Calculated properties

formula & symmetry & method & remark & formation energy [eV per atom] \\
\hline
tetragonal CuSb$_{3}$Zr$_{2}$ & P$\bar{4}$m2 & HSE06 hybrid DFT & doubtful: it includes the strain energy of another functional's geometry & -0.58 \\
rhombohedral InNaS$_{2}$ & R3m & r2SCAN meta-GGA & - & -1.08 \\
fergusonite NbO$_{4}$Y & C2/c & r2SCAN meta-GGA & - & -3.47 \\
InGa4P2As3 & R3m & PET-MAD-S 1.6 (machine-learned potential) & - & -0.44 \\
cubic AlNbO$_{6}$Pb$_{2}$ & Fm$\bar{3}$m & SevenNet-l3i5 (machine-learned potential) & - & -2.09 \\
orthorhombic InN$_{5}$Sc$_{4}$ & Immm & r²SCAN+D3(BJ) & - & -1.80 \\
rhombohedral Al$_{2}$Ir$_{3}$Zr$_{2}$ & R$\bar{3}$m & mBEEF & - & -0.90 \\
trigonal Be$_{2}$Cd$_{6}$Se$_{5}$Te$_{3}$ & P3m1 & HSE06 hybrid DFT & - & -0.62 \\